Calculated properties

At the PBE level, Na3ScAs2 (Cmmm, No. 65) (at p = 8 GPa) shows a volume of 24.6 Å³/atom.
According to PBE, Al4SbAs3 (P-43m, No. 215) ((001) biaxial strain, ε = +1.5%) has an energy relative to the unstrained cell of 3.271 meV/atom and a mean in-plane stress, positive in tension of 1.395 GPa.